Relaxed structures from a DFT study of the reaction O-Ta(NtBu)(NMe2)2* + H2O → O-Ta(NtBu)(NMe2)(OH)* + HNMe2 (co-reactant's ligand exchange; following O-H* + Ta(NtBu)(NMe2)3 → O-Ta(NtBu)(NMe2)2* + HNMe2; the grafted Ta is bonded to one O of the surface) on α-cristobalite SiO2(101) with 4.9 single silanols per nm²

They can include metastable forms, forms that only their symmetry keeps from distorting, and reference structures, such as a clean host or a free molecule. Many lattices were held, and may come from another functional. Learned potentials proposed many of the starting structures, and made any amorphous part.

A slab (8 C, 38 H, 3 N, 65 O, 32 Si and 1 Ta atoms), relaxed in r2SCAN+rVV10 with the first 40 atoms held:
147
Lattice="12.8567 0 0 -2.0524 12.6918 0 0 0 27.5" pbc="T T F"
H 7.08 2.814 6
H 3.353 5.987 6
H -0.375 9.16 6
H 8.755 12.333 6
H 1.73 0.184 6.474
H 10.859 3.357 6.474
H 7.132 6.53 6.474
H 3.405 9.703 6.474
O 5.86 1.102 7.332
O 2.133 4.275 7.332
O 11.262 7.448 7.332
O 7.535 10.621 7.332
Si 6.589 2.542 7.355
Si 2.862 5.715 7.355
Si -0.866 8.888 7.355
Si 8.264 12.061 7.355
Si 2.254 0.295 7.843
O 9.267 0.518 7.773
Si 11.383 3.467 7.843
O 5.539 3.691 7.773
Si 7.656 6.64 7.843
O 1.812 6.864 7.773
Si 3.929 9.813 7.843
O 10.941 10.037 7.773
O 0 2.816 7.898
O 9.129 5.989 7.898
O 5.402 9.162 7.898
O 1.675 12.335 7.898
Si 5.232 0.017 8.345
O 2.383 1.84 8.29
Si 1.505 3.19 8.345
O 11.512 5.013 8.29
Si 10.634 6.363 8.345
O 7.785 8.186 8.29
Si 6.907 9.536 8.345
O 4.058 11.358 8.29
O 7.806 2.577 8.414
O 4.078 5.75 8.414
O 0.351 8.923 8.414
O 9.481 12.096 8.414
Si 9.104 1.721 8.842
O 10.411 2.672 8.866
Si 5.38 4.891 8.851
O 6.68 5.851 8.866
Si 1.649 8.065 8.852
O 2.955 9.017 8.869
Si 10.775 11.238 8.851
O -0.773 12.188 8.869
O 5.277 0.631 9.836
O 1.561 3.806 9.836
O 10.692 7.012 9.819
O 6.901 10.162 9.839
O 8.882 1.144 10.329
O 5.211 4.297 10.345
O 1.438 7.481 10.345
O 10.52 10.682 10.346
O 9.264 5.294 11.18
Si 4.667 0.355 11.303
O 0.186 2.085 11.26
Si 0.95 3.513 11.295
Si 10.037 6.713 11.256
O 5.513 8.507 11.321
Si 6.303 9.926 11.321
O 1.845 11.62 11.278
O 3.619 1.545 11.639
O -0.104 4.687 11.645
O 9.003 7.892 11.623
O 5.313 11.122 11.747
Si 9.448 1.34 11.828
O 10.907 0.655 11.947
Si 5.728 4.494 11.867
Si 1.947 7.646 11.872
O -0.294 10.166 11.907
Si 11.087 10.805 11.856
O 3.422 7.012 12.046
O 7.208 3.884 12.086
O 9.627 2.902 12.212
O 5.834 6.061 12.244
Si 12.423 1.045 12.33
Si 8.756 4.258 12.324
O 2.061 9.193 12.314
Si 1.212 10.575 12.344
O -1.653 12.351 12.341
O 5.828 0.4 12.42
O 2.112 3.529 12.418
O 11.196 6.698 12.386
Si 4.951 7.406 12.366
O 7.51 9.909 12.4
O 8.43 0.629 12.842
Si 3.453 2.684 12.781
O 4.7 3.71 12.835
Si -0.344 5.836 12.757
O 0.925 6.835 12.836
Si 8.804 9.02 12.769
O 10.099 9.989 12.848
Si 5.124 12.296 12.867
O 12.536 1.814 13.77
O 8.973 4.957 13.787
O 1.233 11.25 13.8
O 5.016 7.988 13.89
H 9.883 4.93 14.119
H 2.97 1.092 14.247
O 3.329 1.989 14.246
O -0.682 5.136 14.193
H 5.884 8.241 14.229
O 8.492 8.301 14.197
H -0.335 4.241 14.309
H 8.712 7.363 14.259
O 5.029 11.761 14.373
H 12.402 1.282 14.561
H 4.401 10.984 14.608
H 3.642 9.215 14.66
H 10.898 12.092 14.984
O 3.424 10.014 15.158
H 1.522 7.065 15.332
Ta 1.55 10.786 15.666
H -0.756 7.805 15.816
H 1.423 1.515 15.889
H 2.875 7.98 16.037
C 10.641 11.937 16.036
C 1.819 7.743 16.142
H 10.383 10.88 16.139
N 0.986 8.946 16.155
H 3.899 12.005 16.17
H 4.507 1.238 16.272
H 9.75 12.52 16.299
N 0.15 11.667 16.4
C -0.371 8.559 16.519
H -1.033 9.42 16.502
N 3.091 11.985 16.801
C 1.195 1.156 16.895
C -1.016 12.32 16.923
H 1.685 7.199 17.089
C 4.816 0.686 17.16
H 0.276 1.641 17.243
H 2.007 1.479 17.55
H -0.392 8.106 17.522
H 5.689 1.174 17.608
H 3.828 10.219 17.674
H 3.996 0.676 17.876
C 3.477 11.2 17.994
H -1.385 10.785 18.416
C -1.277 11.871 18.367
H 2.604 11.09 18.642
H 4.271 11.709 18.55
H 10.669 12.331 18.763
H -0.439 12.16 19.008

A slab (8 C, 38 H, 3 N, 65 O, 32 Si and 1 Ta atoms), relaxed in r2SCAN+rVV10 with the first 40 atoms held:
147
Lattice="12.8567 0 0 -2.0524 12.6918 0 0 0 27.5" pbc="T T F"
H 7.08 2.814 6
H 3.353 5.987 6
H -0.375 9.16 6
H 8.755 12.333 6
H 1.73 0.184 6.474
H 10.859 3.357 6.474
H 7.132 6.53 6.474
H 3.405 9.703 6.474
O 5.86 1.102 7.332
O 2.133 4.275 7.332
O 11.262 7.448 7.332
O 7.535 10.621 7.332
Si 6.589 2.542 7.355
Si 2.862 5.715 7.355
Si -0.866 8.888 7.355
Si 8.264 12.061 7.355
Si 2.254 0.295 7.843
O 9.267 0.518 7.773
Si 11.383 3.467 7.843
O 5.539 3.691 7.773
Si 7.656 6.64 7.843
O 1.812 6.864 7.773
Si 3.929 9.813 7.843
O 10.941 10.037 7.773
O 0 2.816 7.898
O 9.129 5.989 7.898
O 5.402 9.162 7.898
O 1.675 12.335 7.898
Si 5.232 0.017 8.345
O 2.383 1.84 8.29
Si 1.505 3.19 8.345
O 11.512 5.013 8.29
Si 10.634 6.363 8.345
O 7.785 8.186 8.29
Si 6.907 9.536 8.345
O 4.058 11.358 8.29
O 7.806 2.577 8.414
O 4.078 5.75 8.414
O 0.351 8.923 8.414
O 9.481 12.096 8.414
Si 10.777 11.237 8.848
Si 9.11 1.721 8.85
O 10.409 2.679 8.864
Si 5.379 4.892 8.853
O 6.68 5.851 8.864
Si 1.647 8.065 8.851
O 2.955 9.017 8.868
O -0.773 12.188 8.868
O 5.219 0.635 9.832
O 1.562 3.844 9.818
O 10.686 7.013 9.818
O 6.896 10.167 9.838
O 1.425 7.478 10.34
O 10.533 10.649 10.331
O 8.96 1.148 10.354
O 5.21 4.313 10.353
O 0.208 2.096 11.202
O 9.235 5.326 11.198
Si 4.634 0.402 11.318
Si 0.927 3.546 11.264
Si 10.027 6.737 11.256
O 5.513 8.519 11.33
Si 6.307 9.931 11.323
O 1.865 11.648 11.401
O -0.145 4.705 11.614
O 9.006 7.931 11.612
O 3.596 1.586 11.679
O 5.311 11.132 11.746
Si -1.74 10.801 11.832
Si 9.499 1.374 11.868
Si 5.713 4.513 11.881
Si 1.945 7.635 11.862
O -0.271 10.146 11.909
O 3.422 6.999 12.012
O 10.97 0.756 12.096
O 7.19 3.901 12.11
O 9.604 2.941 12.244
O -1.588 12.358 12.243
O 5.875 0.532 12.346
Si 12.53 1.069 12.342
Si 8.732 4.295 12.349
O 5.828 6.08 12.268
O 2.085 9.178 12.312
O 2.077 3.597 12.398
O 11.19 6.727 12.382
Si 4.934 7.421 12.373
O 7.514 9.94 12.399
Si 1.218 10.551 12.417
Si -0.361 5.845 12.744
O 8.472 0.605 12.845
Si 3.395 2.741 12.803
O 4.678 3.73 12.842
O 0.925 6.824 12.829
Si 8.815 9.053 12.765
O 10.108 10.026 12.838
Si 5.111 12.355 12.787
O -0.072 1.749 13.805
O 8.947 5 13.807
O 4.951 8.029 13.887
O 1.217 11.078 13.914
H 0.849 1.723 14.114
H 9.853 4.956 14.15
O -0.721 5.141 14.171
O 8.51 8.335 14.192
O 3.049 2.122 14.257
H -0.345 4.266 14.329
H 8.738 7.4 14.263
H 5.815 8.19 14.286
O 4.811 11.79 14.285
H 3.652 1.485 14.711
H 3.981 10.444 14.827
H 4.116 12.316 14.768
H 3.081 9.178 14.927
H 5.734 2.68 14.998
H 10.879 11.931 14.992
H 7.126 1.581 15.071
H -0.972 10.493 15.219
O 3.259 10.024 15.357
C 6.406 2.143 15.672
C -1.321 11.411 15.702
Ta 1.604 11.54 15.805
N 4.774 0.3 15.874
N -0.206 12.266 16.093
H 6.972 2.885 16.245
H 0.55 1.227 16.255
C 5.623 1.229 16.624
H 10.924 11.123 16.569
C 1.388 0.76 16.789
H 2.193 1.485 16.884
H 4.054 2.703 16.926
H 5.173 12.469 16.883
C 6.598 0.431 17.496
C 4.739 2.097 17.525
H 3.683 10.053 17.605
N 1.623 10.554 17.57
H 1.025 0.508 17.797
H 7.255 1.108 18.052
H 5.357 2.773 18.123
H -0.404 10.886 18.074
H 4.156 1.467 18.203
C 2.78 9.924 18.197
H 3.994 12.507 18.21
H 2.615 8.845 18.342
C 0.497 10.437 18.486
H 0.282 9.381 18.71
H 2.953 10.36 19.192
H 0.72 10.929 19.445

A slab (8 C, 38 H, 3 N, 65 O, 32 Si and 1 Ta atoms), relaxed in r2SCAN+rVV10 with the first 40 atoms held:
147
Lattice="12.8567 0 0 -2.0524 12.6918 0 0 0 27.5" pbc="T T F"
H 7.08 2.814 6
H 3.353 5.987 6
H -0.375 9.16 6
H 8.755 12.333 6
H 1.73 0.184 6.474
H 10.859 3.357 6.474
H 7.132 6.53 6.474
H 3.405 9.703 6.474
O 5.86 1.102 7.332
O 2.133 4.275 7.332
O 11.262 7.448 7.332
O 7.535 10.621 7.332
Si 6.589 2.542 7.355
Si 2.862 5.715 7.355
Si -0.866 8.888 7.355
Si 8.264 12.061 7.355
Si 2.254 0.295 7.843
O 9.267 0.518 7.773
Si 11.383 3.467 7.843
O 5.539 3.691 7.773
Si 7.656 6.64 7.843
O 1.812 6.864 7.773
Si 3.929 9.813 7.843
O 10.941 10.037 7.773
O 0 2.816 7.898
O 9.129 5.989 7.898
O 5.402 9.162 7.898
O 1.675 12.335 7.898
Si 5.232 0.017 8.345
O 2.383 1.84 8.29
Si 1.505 3.19 8.345
O 11.512 5.013 8.29
Si 10.634 6.363 8.345
O 7.785 8.186 8.29
Si 6.907 9.536 8.345
O 4.058 11.358 8.29
O 7.806 2.577 8.414
O 4.078 5.75 8.414
O 0.351 8.923 8.414
O 9.481 12.096 8.414
Si 10.774 11.236 8.847
Si 9.11 1.72 8.851
O 10.409 2.679 8.864
Si 5.379 4.891 8.853
O 6.68 5.85 8.865
Si 1.648 8.067 8.852
O 2.955 9.018 8.868
O -0.772 12.185 8.87
O 5.225 0.63 9.835
O 1.562 3.835 9.821
O 10.69 7.01 9.819
O 6.899 10.175 9.835
O 5.208 4.303 10.348
O 10.507 10.648 10.325
O 8.957 1.143 10.353
O 1.436 7.503 10.353
O 0.231 2.066 11.209
O 9.267 5.292 11.19
Si 4.647 0.379 11.319
Si 0.94 3.521 11.271
Si 10.041 6.712 11.258
O 5.546 8.492 11.306
Si 6.322 9.914 11.321
O 1.891 11.615 11.387
O -0.138 4.672 11.628
O 9.006 7.891 11.624
O 3.601 1.551 11.691
O -0.269 10.12 11.831
Si -1.742 10.776 11.817
O 5.313 11.093 11.774
Si 9.506 1.349 11.866
Si 5.724 4.491 11.873
Si 1.955 7.629 11.879
O 3.44 7.015 12.019
O 10.979 0.729 12.075
O 7.204 3.881 12.086
O 5.886 0.503 12.35
Si 12.538 1.038 12.343
O 9.613 2.912 12.258
Si 8.746 4.27 12.341
O 5.837 6.055 12.264
O -1.582 12.324 12.252
O 2.098 3.577 12.397
O 11.207 6.708 12.38
Si 4.965 7.409 12.365
O 2.067 9.166 12.388
O 7.536 9.924 12.39
Si 1.19 10.546 12.393
O 8.487 0.571 12.844
Si 3.411 2.716 12.809
O 4.7 3.698 12.836
Si -0.349 5.82 12.75
O 0.943 6.793 12.831
Si 8.826 9.025 12.766
O 10.131 9.983 12.834
Si 5.12 12.329 12.802
O -0.08 1.715 13.808
O 8.947 4.984 13.797
O 5.008 8.032 13.868
O 1.102 11.114 13.873
H 0.831 1.66 14.141
H 9.846 4.933 14.154
O -0.716 5.127 14.18
O 8.508 8.321 14.197
O 3.074 2.106 14.265
H -0.333 4.257 14.349
H 8.732 7.384 14.274
H 5.876 8.197 14.256
O 4.813 11.787 14.309
H 2.906 9.359 14.475
H 3.673 1.457 14.716
H 4.098 12.307 14.763
H 3.935 10.435 14.857
H 5.759 2.647 15.097
H 7.121 1.513 15.194
O 3.129 9.974 15.19
H 10.756 11.701 15.354
H -0.96 10.385 15.64
N 4.697 0.277 15.846
C 6.39 2.074 15.782
Ta 1.521 11.52 15.758
C -1.323 11.339 16.041
H 0.417 1.196 16.235
N -0.243 12.312 16.161
H 6.947 2.783 16.401
H 2.093 1.645 16.62
C 1.341 0.866 16.728
C 5.542 1.151 16.668
H 2.528 8.626 16.873
H 5.049 12.347 16.934
H 4.015 2.669 16.955
H -1.788 11.134 17.016
C 6.454 0.288 17.547
N 1.577 10.427 17.451
C 4.65 2.018 17.562
H 1.104 0.754 17.799
C 2.164 9.133 17.761
H 7.091 0.918 18.175
H 4.013 1.392 18.193
H 5.265 2.65 18.209
H 3.8 12.333 18.192
H 1.42 8.489 18.251
H 3.009 9.241 18.459
H 0.574 11.965 18.51
C 1.013 10.982 18.676
H 0.235 10.321 19.087
H 1.791 11.085 19.448

A slab (8 C, 38 H, 3 N, 65 O, 32 Si and 1 Ta atoms), relaxed in r2SCAN+rVV10 with the first 40 atoms held:
147
Lattice="12.8567 0 0 -2.0524 12.6918 0 0 0 27.5" pbc="T T F"
H 7.08 2.814 6
H 3.353 5.987 6
H -0.375 9.16 6
H 8.755 12.333 6
H 1.73 0.184 6.474
H 10.859 3.357 6.474
H 7.132 6.53 6.474
H 3.405 9.703 6.474
O 5.86 1.102 7.332
O 2.133 4.275 7.332
O 11.262 7.448 7.332
O 7.535 10.621 7.332
Si 6.589 2.542 7.355
Si 2.862 5.715 7.355
Si -0.866 8.888 7.355
Si 8.264 12.061 7.355
Si 2.254 0.295 7.843
O 9.267 0.518 7.773
Si 11.383 3.467 7.843
O 5.539 3.691 7.773
Si 7.656 6.64 7.843
O 1.812 6.864 7.773
Si 3.929 9.813 7.843
O 10.941 10.037 7.773
O 0 2.816 7.898
O 9.129 5.989 7.898
O 5.402 9.162 7.898
O 1.675 12.335 7.898
Si 5.232 0.017 8.345
O 2.383 1.84 8.29
Si 1.505 3.19 8.345
O 11.512 5.013 8.29
Si 10.634 6.363 8.345
O 7.785 8.186 8.29
Si 6.907 9.536 8.345
O 4.058 11.358 8.29
O 7.806 2.577 8.414
O 4.078 5.75 8.414
O 0.351 8.923 8.414
O 9.481 12.096 8.414
Si 5.382 4.896 8.848
Si 10.775 11.242 8.845
Si 9.102 1.716 8.85
O 10.41 2.669 8.867
O 6.683 5.851 8.865
Si 1.647 8.063 8.85
O 2.953 9.017 8.868
O -0.771 12.189 8.869
O 5.26 0.632 9.838
O 1.561 3.789 9.846
O 10.661 7 9.828
O 6.948 10.177 9.826
O 8.883 1.122 10.335
O 1.428 7.459 10.332
O 10.518 10.696 10.341
O 5.212 4.335 10.351
O 5.554 8.473 11.234
Si 4.681 0.348 11.315
O 0.192 2.054 11.266
Si 0.947 3.488 11.304
O 9.36 5.246 11.27
Si 10.073 6.698 11.3
Si 6.351 9.885 11.293
O 1.885 11.607 11.322
O 3.646 1.534 11.696
O -0.1 4.657 11.671
O 9.019 7.848 11.705
O 5.323 11.056 11.706
Si 9.457 1.269 11.841
Si 1.992 7.607 11.841
O -0.257 10.142 11.83
Si -1.732 10.783 11.831
O 10.932 0.607 11.928
Si 5.766 4.521 11.862
O 3.475 6.981 11.948
O 7.231 3.874 12.037
Si 12.437 1.009 12.339
O 9.607 2.821 12.257
O 5.867 6.072 12.307
Si 4.984 7.424 12.331
O 2.11 9.157 12.277
Si 1.237 10.52 12.343
O 5.877 0.412 12.399
O 2.112 3.505 12.433
Si 8.775 4.204 12.371
O 11.282 6.731 12.374
O 7.536 9.867 12.389
O -1.597 12.326 12.364
Si 3.48 2.722 12.781
O 4.736 3.724 12.818
Si -0.297 5.829 12.773
O 1.007 6.786 12.833
Si 8.85 9.021 12.818
O 10.151 9.984 12.835
Si 5.115 12.214 12.821
O 8.47 0.488 12.852
O 12.527 1.744 13.793
O 5.119 8.065 13.821
O 1.178 11.096 13.825
O 8.885 4.831 13.862
H 4.911 9.001 13.944
H 9.769 5.018 14.203
O -0.641 5.161 14.217
H -0.483 12.407 14.18
O 3.303 2.11 14.288
H -0.35 4.25 14.344
O 8.715 8.444 14.32
O 4.856 11.507 14.253
H -0.053 1.207 14.547
H 7.956 7.883 14.507
H 2.19 1.009 14.741
H 4.023 1.547 14.652
H 4.155 11.905 14.822
H 2.529 8.056 14.936
O 1.757 0.159 15.026
H 5.791 2.561 15.029
H 7.122 1.397 15.178
H 0.919 8.765 15.156
C 1.881 8.584 15.648
C 6.407 2.004 15.741
Ta 1.516 11.492 15.749
N 4.813 0.125 15.939
N 2.506 9.829 16.083
H 4.41 8.924 16.171
H 6.979 2.739 16.315
H 1.702 7.911 16.498
C 5.567 1.132 16.685
H 3.892 2.52 16.813
C 3.76 9.577 16.767
H 4.283 10.509 16.965
H 5.192 12.511 17.117
H 1.807 0.71 17.364
N 0.321 11.363 17.356
C 4.595 2.012 17.479
C 6.512 0.423 17.661
H 3.578 9.068 17.726
H -1.566 12.271 17.709
H 0.708 9.347 17.837
C -0.492 12.462 17.856
H 5.142 2.774 18.041
H -0.987 9.839 18.024
C 0.058 10.167 18.139
H 4.028 1.4 18.185
H 7.058 1.157 18.26
H 3.894 12.465 18.334
H -0.323 12.594 18.935
H 0.225 10.356 19.211

A slab (8 C, 38 H, 3 N, 65 O, 32 Si and 1 Ta atoms), relaxed in r2SCAN+rVV10 with the first 40 atoms held:
147
Lattice="12.8567 0 0 -2.0524 12.6918 0 0 0 27.5" pbc="T T F"
H 7.08 2.814 6
H 3.353 5.987 6
H -0.375 9.16 6
H 8.755 12.333 6
H 1.73 0.184 6.474
H 10.859 3.357 6.474
H 7.132 6.53 6.474
H 3.405 9.703 6.474
O 5.86 1.102 7.332
O 2.133 4.275 7.332
O 11.262 7.448 7.332
O 7.535 10.621 7.332
Si 6.589 2.542 7.355
Si 2.862 5.715 7.355
Si -0.866 8.888 7.355
Si 8.264 12.061 7.355
Si 2.254 0.294 7.843
O 9.266 0.518 7.774
Si 11.383 3.467 7.843
O 5.539 3.691 7.774
Si 7.656 6.64 7.843
O 1.812 6.864 7.774
Si 3.929 9.813 7.843
O 10.942 10.037 7.774
O 0 2.816 7.898
O 9.129 5.989 7.898
O 5.402 9.162 7.898
O 1.675 12.335 7.898
Si 5.232 0.017 8.345
O 2.383 1.84 8.29
Si 1.505 3.19 8.345
O 11.512 5.013 8.29
Si 10.634 6.363 8.345
O 7.785 8.186 8.29
Si 6.907 9.536 8.345
O 4.058 11.358 8.29
O 7.806 2.577 8.414
O 4.078 5.75 8.414
O 0.351 8.923 8.414
O 9.48 12.096 8.414
Si 9.101 1.717 8.849
O 10.408 2.669 8.867
Si 5.381 4.896 8.851
O 6.683 5.85 8.866
Si 1.646 8.064 8.851
O 2.954 9.015 8.87
Si 10.776 11.242 8.851
O -0.769 12.187 8.868
O 5.283 0.639 9.836
O 1.573 3.795 9.841
O 10.656 6.994 9.832
O 6.954 10.158 9.832
O 8.856 1.13 10.331
O 1.41 7.479 10.34
O 5.2 4.342 10.357
O 10.541 10.699 10.353
O 0.135 2.076 11.211
O 5.521 8.466 11.243
O 1.846 11.605 11.229
Si 4.658 0.344 11.289
Si 0.917 3.489 11.282
O 9.292 5.277 11.269
Si 10.046 6.71 11.297
Si 6.329 9.871 11.286
O -0.106 4.691 11.621
O 3.628 1.53 11.661
O 9.016 7.889 11.687
O 5.301 11.06 11.655
Si 9.423 1.291 11.837
O 10.89 0.633 11.93
Si 5.715 4.52 11.882
Si 1.945 7.623 11.858
Si 11.086 10.859 11.867
O 3.427 7.001 11.98
O -0.298 10.201 11.956
O 7.183 3.889 12.083
O 9.56 2.846 12.25
Si 12.39 1.076 12.348
O 5.803 6.068 12.341
O 2.059 9.178 12.3
Si 1.23 10.568 12.311
O 5.815 0.352 12.423
O 2.064 3.479 12.433
Si 8.733 4.228 12.377
O 11.239 6.715 12.389
Si 4.941 7.433 12.352
O 7.488 9.86 12.41
O -1.645 12.398 12.354
O 8.413 0.511 12.834
Si 3.428 2.688 12.773
O 4.679 3.706 12.819
Si -0.328 5.815 12.764
O 0.952 6.811 12.849
Si 8.83 9.044 12.814
O 10.094 10.05 12.85
Si 5.097 12.195 12.786
O 12.417 1.865 13.754
O 5.073 8.086 13.837
O 1.335 11.238 13.773
O 8.876 4.859 13.867
H 4.911 9.033 13.95
H -0.479 4.131 14.212
H 9.774 5.007 14.194
O -0.646 5.085 14.183
O 4.899 11.413 14.198
O 3.249 2.035 14.259
O 8.721 8.434 14.309
H 0.06 1.509 14.543
H 8.045 7.766 14.459
H 3.93 1.416 14.575
H 5.864 2.223 14.855
H 4.344 11.847 14.877
H 7.259 1.185 15.208
H 2.67 7.753 15.181
H -0.791 10.125 15.171
H 1.846 1.674 15.321
H 1.127 8.604 15.255
Ta 1.802 11.264 15.639
C 6.488 1.818 15.656
O 1.08 1.263 15.767
C 2.05 8.399 15.815
H 1.399 0.36 15.962
H 6.999 2.662 16.127
N 2.761 9.633 16.145
N 2.862 12.65 16.099
C -0.969 10.454 16.201
H 10.915 10.965 16.2
H 4.65 8.71 16.288
C 5.668 1.05 16.701
H 3.988 2.439 16.671
H 1.773 7.842 16.72
N 0.089 11.358 16.664
H -1.054 9.564 16.838
C 3.998 9.38 16.862
H 4.524 10.315 17.045
H 5.3 12.491 17.267
C 4.691 2.011 17.388
C 6.623 0.46 17.744
H 3.793 8.898 17.829
H 5.242 2.831 17.858
C -0.144 11.805 18.03
H -1.11 12.321 18.114
H 4.123 1.491 18.163
H 7.173 1.258 18.251
H 0.64 12.499 18.337
H 4.016 12.578 18.492
H -0.153 10.955 18.726

A slab (8 C, 36 H, 3 N, 64 O, 32 Si and 1 Ta atoms), relaxed in r2SCAN+rVV10 with the first 40 atoms held:
144
Lattice="12.8567 0 0 -2.0524 12.6918 0 0 0 27.5" pbc="T T F"
H 7.08 2.814 6
H 3.353 5.987 6
H -0.375 9.16 6
H 8.755 12.333 6
H 1.73 0.184 6.474
H 10.859 3.357 6.474
H 7.132 6.53 6.474
H 3.405 9.703 6.474
O 5.86 1.102 7.332
O 2.133 4.275 7.332
O 11.262 7.448 7.332
O 7.535 10.621 7.332
Si 6.589 2.542 7.355
Si 2.862 5.715 7.355
Si -0.866 8.888 7.355
Si 8.264 12.061 7.355
Si 2.254 0.295 7.843
O 9.267 0.518 7.773
Si 11.383 3.467 7.843
O 5.539 3.691 7.773
Si 7.656 6.64 7.843
O 1.812 6.864 7.773
Si 3.929 9.813 7.843
O 10.941 10.037 7.773
O 0 2.816 7.898
O 9.129 5.989 7.898
O 5.402 9.162 7.898
O 1.675 12.335 7.898
Si 5.232 0.017 8.345
O 2.383 1.84 8.29
Si 1.505 3.19 8.345
O 11.512 5.013 8.29
Si 10.634 6.363 8.345
O 7.785 8.186 8.29
Si 6.907 9.536 8.345
O 4.058 11.358 8.29
O 7.806 2.577 8.414
O 4.078 5.75 8.414
O 0.351 8.923 8.414
O 9.481 12.096 8.414
Si 1.647 8.065 8.848
Si 10.776 11.239 8.843
Si 9.108 1.718 8.855
O 10.408 2.677 8.864
Si 5.378 4.894 8.856
O 6.683 5.847 8.865
O 2.955 9.015 8.868
O -0.773 12.189 8.868
O 5.27 0.674 9.821
O 1.543 3.819 9.83
O 10.653 6.994 9.831
O 6.94 10.152 9.837
O 1.411 7.483 10.336
O 10.532 10.651 10.323
O 8.946 1.129 10.352
O 5.186 4.344 10.364
O 0.129 2.107 11.236
O 1.855 11.607 11.161
Si 4.642 0.358 11.272
Si 0.901 3.53 11.276
O 9.272 5.293 11.273
Si 10.03 6.724 11.292
O 5.55 8.459 11.292
Si 6.337 9.876 11.304
O -0.125 4.721 11.642
O 3.592 1.518 11.678
O 9.001 7.907 11.671
O 5.305 11.058 11.678
Si 1.959 7.644 11.848
Si -1.739 10.816 11.818
Si 9.446 1.316 11.884
Si 5.689 4.502 11.897
O -0.267 10.158 11.893
O 3.431 7.002 11.968
O 10.923 0.702 12.122
O 7.166 3.884 12.08
O -1.59 12.371 12.231
O 9.548 2.877 12.28
O 2.099 9.199 12.276
Si 1.25 10.578 12.258
O 5.812 0.37 12.387
Si 12.477 1.052 12.364
O 2.063 3.531 12.4
Si 8.705 4.251 12.385
O 5.781 6.046 12.373
O 11.22 6.746 12.388
Si 4.937 7.423 12.381
O 7.515 9.897 12.41
O 8.407 0.522 12.835
Si 3.384 2.683 12.788
O 4.665 3.668 12.834
Si -0.336 5.869 12.765
O 0.949 6.853 12.839
Si 8.846 9.06 12.806
O 10.128 10.046 12.833
Si 5.081 12.214 12.787
O 1.334 11.298 13.687
O -0.135 1.698 13.845
O 8.832 4.901 13.869
O 5.043 8.057 13.875
H 4.876 9.001 13.997
H 0.78 1.657 14.163
H 9.725 5.06 14.2
O -0.666 5.187 14.207
O 4.848 11.476 14.217
O 3.037 2.066 14.251
O 8.745 8.445 14.298
H -0.337 4.293 14.352
H 8.083 7.763 14.451
H 3.681 1.494 14.715
H 5.709 2.479 14.833
H 4.228 11.912 14.833
H 7.086 1.372 14.992
H 0.709 8.847 15.276
H -0.948 10.267 15.272
H 2.204 7.927 15.409
H 10.746 11.578 15.425
C 6.384 2.001 15.546
Ta 1.564 11.544 15.581
C 1.555 8.636 15.94
C -1.296 11.058 15.946
N 4.771 0.179 16.001
H 6.968 2.792 16.026
N 2.295 9.85 16.275
N -0.224 11.99 16.285
H 4.141 8.865 16.519
H 0.506 0.901 16.625
C 5.623 1.197 16.605
H 4.01 2.645 16.794
H 1.161 8.142 16.839
H -1.709 10.574 16.842
H 5.22 12.516 16.967
C 1.349 0.39 17.11
C 3.479 9.554 17.062
H 2.144 1.115 17.282
H 4.029 10.468 17.28
C 4.747 2.147 17.429
C 6.632 0.508 17.531
H 5.365 2.916 17.901
H 7.274 1.252 18.011
H 3.206 9.073 18.012
H 0.994 0.02 18.084
H 4.223 1.596 18.214
H 4.06 12.635 18.31
